Simulation summary

- Al–Pd pair (neutral atoms, isolated), lowest electronic state found, head-on collision, by centre-of-mass energy: scalar-relativistic MP2 (remark: not checked against measurements) minimum approach distance at an energy of 1 eV 1.654 Å, minimum approach distance at an energy of 3 eV 1.582 Å, minimum approach distance at an energy of 10 eV 1.430 Å, minimum approach distance at an energy of 30 eV 1.234 Å, minimum approach distance at an energy of 100 eV 0.994 Å, minimum approach distance at an energy of 300 eV 0.756 Å
- clean (110) facet of W, reaction SiH2I2 → SiH2I* + I* at a full inhibitor layer of aniline (bound by aniline → C6H6N* + ½ H2; 2.0 per nm²), less one molecule per cell,, 1.48 nm² cell, gas at 10 Pa: transition-state theory on rev-vdW-DF2//r²SCAN+rVV10 (remark: not checked against measurements; an upper limit; with estimated vibrations) log10 of the reaction probability per surface collision at 400 °C 0.0
- pristine (001) facet of monoclinic-phase ZrO2, etch step HBr(g) → Br (on 2 Zr) + H (on 1 O) (HBr splitting its H-Br bond, starting over Zr and O), 1.07 nm² cell: rev-vdW-DF2//r²SCAN+rVV10 (remark: not checked against measurements; other bonds change too; the surface is metastable, as it has a lower form) energy of the same dissociation (from the separated reactants to its lowest product found, which may be bonded otherwise than in the equation) -2.47 eV
- a-In–Ga–Zn–O with cation ratio In:Ga:Zn = 3:1:2, O atom (bonded to 2 In and 2 Ga; 2.69 Å from the defect) at interstitial H (charge -1; as H on metal; nearest metals Ga at 1.7 Å, In at 1.9 Å, Zn at 2.2 Å, Ga at 3.0 Å and In at 3.4 Å): LAK on r²SCAN geometries (remark: such values missed their lab check; a learned potential made the glass; the structure isn't a minimum in HSE06; usually not the lowest form at this charge) oxygen-17 quadrupolar coupling C_Q -3.11 MHz
- an isolated pair of neutral Ca and Cu atoms, lowest electronic state found, head-on collision, by centre-of-mass energy: scalar-relativistic PBE0 (remark: not checked against measurements) minimum approach distance at an energy of 1 eV 1.886 Å, minimum approach distance at an energy of 3 eV 1.711 Å, minimum approach distance at an energy of 10 eV 1.444 Å, minimum approach distance at an energy of 30 eV 1.196 Å, minimum approach distance at an energy of 100 eV 0.930 Å, minimum approach distance at an energy of 300 eV 0.707 Å
- amorphous SiO2 with 4.1 OH per nm², HfCl4 adsorbed on a full inhibitor layer of 1,3-diisopropylimidazol-2-ylidene (bound by IiPr + H* → C9H17N2*; 0.7 per nm²), 1.45 nm² cell: transition-state theory on r²SCAN+rVV10 (remark: not checked against measurements; one patch of a glass that a learned potential made; the slab has a lower form; with estimated vibrations) Arrhenius activation energy of molecular desorption at 250 °C 2.53 eV, log10(ν_des / s⁻¹) for desorption of the intact molecule at 250 °C 18.0, log10(k_des/s⁻¹) for molecular desorption at 150 °C -12.2, log10(k_des/s⁻¹) for molecular desorption at 250 °C -6.4, log10(k_des/s⁻¹) for molecular desorption at 350 °C -2.5
- SiH2F2 adsorbed on Si-terminated IrSi(011) (axes b < a < c): rev-vdW-DF2 (remark: some starts fell apart, so it may be short-lived) change in zero-point energy upon adsorption 0.01 eV, Bader net charge Q_ads -0.05 e, work function change upon adsorption at one adsorbate per 1.57 nm² 0.26 eV, largest harmonic frequency of the adsorbed species 2211 1/cm
- aqueous cleavage of the Y-O bond of Y(OH)2(H2O)-OSi(OH)3 (a cluster model of a silicate of Y) by water, 3 further explicit waters, in pure water, hydrolysis: ωB97M-V/SMD//B3LYP-D4 (remark: this method missed its lab check; includes the metal's uptake of water; the metal may hold too few waters; forms with a further bridge, which can be much lower, were left out) Eel(reactant complex) − Eel(separated reactants) -105.0 kJ/mol, electronic energy change from isolated reactants to the transition state for yttrium–oxygen bond cleavage -65.3 kJ/mol, relative electronic energy of the product complex (separated reactants set to zero) -78.9 kJ/mol